DFT results

| crystal | space group | functional | remark | energy relative to the fcc structure [meV/atom] |
|---|---|---|---|---|
| hcp Ni | P63/mmc | r²SCAN | doubtful: it includes the strain energy of another functional's geometry | 46.75 |